{"formula": "amorphous phase of InGaZnO₄ (3 K/ps quench)", "case": "O atom (bonded to 1 In and 2 Ga; 3.72 Å from the defect) at interstitial H (charge -1; as a hydroxyl; nearest metals In at 2.5 Å, Zn at 2.6 Å, In at 2.6 Å, Ga at 2.8 Å and Zn at 2.8 Å)", "xc": "HSE06 on r²SCAN geometries", "remark": "such values missed their lab check; a learned potential made the glass; it may ionize in a larger cell; metals trap two of the electrons, and in HSE06 such forms are almost never as stable as charge +1", "C_Q (e²qQ/h) of ¹⁷O [MHz]": 4.42}
{"formula": "SiO₂(101) surface in the α-cristobalite phase with a silanol number of 4.9 OH/nm² (single silanols)", "case": "etch step (*O)3SiCl + H2O(g) → (*O)3Si(OH) + HCl(g) (H2O replacing Cl), 1.63 nm² cell", "xc": "r²SCAN+rVV10", "remark": "charges from the smooth valence density", "Bader charge of the reacting Si atom at the transition state [e]": 3.22, "Bader charge of the reacting Cl atom at the transition state [e]": -0.75, "Bader charge of the reacting O atom at the transition state [e]": -1.48, "Bader charge of the reacting H atom at the transition state [e]": 0.71}